Simulation summary

| crystal | system | functional | result |
|---|---|---|---|
| gaseous Ti(NHMe)(NMe2)3⁻ | doublet, anion of: tris(dimethylamido)(methylamido)titanium | ωB97X-D3(BJ) | distance from central Ti to ligand N 1.998 Å; smallest N–Ti–N bond angle 107 degrees; ∠(N–Ti–N)_max 114 degrees |
| the product complex of the gas-phase protolysis Ti(N(CH3)2)4 + HI → Ti(N(CH3)2)3I + HN(CH3)2 | singlet | ωB97X-D3(BJ) | r_Ti–N (bond cleaved in the reaction) 2.41 Å; titanium-nitrogen bond order from Mayer analysis for the bond that the reaction breaks 0.28; r_H–I (bond cleaved in the reaction) 3.12 Å; hydrogen-iodine bond order from Mayer analysis for the bond that the reaction breaks 0.00; titanium–iodine distance for the bond that the reaction forms 2.69 Å; Ti–I Mayer BO (bond made in the reaction) 0.94 |